PBEsol on rescaled r2SCAN geometries gives a free-standing 0.64 nm thick (110) film of IrAl (Pm-3m) (3 atomic layers, with 7.9 Cl atoms/nm² adsorbed in an ordered layer on the top face) (remark: not checked against measurements; the adsorbed atoms are so close that they probably repel and overlap) a [E(slab + n Cl) − E(slab) − (n/2) E(Cl₂)]/n without ZPE of -1.78 eV. ωB97M-V//PBE0-D3(BJ) predicts that the gas-phase reaction WHF5 → WF5 + H (remark: not checked against measurements) has a bond strength as the dissociation enthalpy at T = 298 K of 195.1 kJ mol⁻¹, a G(products) − G(reactants) at 298 K and 1 bar of 156 kJ mol⁻¹, a G(products) − G(reactants) at 500 K and 1 bar of 130 kJ mol⁻¹ and a G(products) − G(reactants) at 700 K and 1 bar of 102 kJ mol⁻¹. B3LYP-D4/C-PCM gives TS1 of Si-N scission by H₂SO₄(aq) (silicon nitride modeled as the cluster Si(OH)₃-NHSiH₃) (3 further explicit waters, etchant at 1 mol/L, its parts already together, associative path; at this point: Si-O forms) a Si–N distance to the leaving group of 1.879 Å, an imag. freq. (abs. value) of 139 1/cm, a length of the forming Si–O bond of 2.314 Å and a ∠(incoming group···central atom–leaving group) of 177 degrees. r2SCAN-D4//ωB97X-D3(BJ) gives the electron-attachment-induced cleavage of vapor-phase Al(O)H into neutral AlO and the atomic hydrogen anion (remark: not checked against measurements) an Eth (thermochemical, 0 K) of 2.28 eV. r²SCAN predicts that an Pt atom inserted into amorphous Ta₄N₅ (relaxed from the largest voids, mean over sites) (remark: a learned potential made the glass) has a Bader charge of Pt at rest of -0.92 e, a VB(Pt), relaxed site of 21.1 Å^3, an atomic magnetic moment of Pt at a local energy minimum of 0.0 Bohr magnetons and a d_min(Pt–X) at rest, X = any neighbouring atom of 2.34 Å. r²SCAN gives the Si self-interstitial in beta-silicon nitride (P6₃/m, #176) (charge +1, S6 symmetry) an interatomic distance d_Si–N from the defect Si, averaged over 6 adjacent N atoms of 2.529 Å and a total spin moment m_spin of 1 Bohr magnetons. rev-vdW-DF2 predicts that a 5-layer stack of WSe2 in AbA BcB CbC BaB AbA stacking (sites lettered from the bottom, anions in capitals) (remark: not checked against measurements) has a VB edge position relative to E_vac on the upper side of -5.122 eV and a CBM energy referenced to the top-surface vacuum level of -4.087 eV. r2SCAN-D4//ωB97X-D3(BJ) predicts that the gas-phase EI fragmentation GaHCl₂ + e⁻ → [GaCl₂]⁺ + H + 2e⁻ (remark: not checked against measurements) has an Eth (thermochemical, 0 K) of 11.44 eV.